At the rev-vdW-DF2//r²SCAN+rVV10 level, the etch step (*Ge)GeHCl2 + H(g) → *Ge• + GeH2Cl2(g) (H• breaking the last Ge-Ge back bond) on Ge(111) capped by a monolayer of H, one on each topmost Ge (lateral cell area of 1.25 nm²) (remark: not checked against measurements; its electronic state is in doubt) shows a ΔE_r from isolated reactants to desorbed products of -1.25 eV.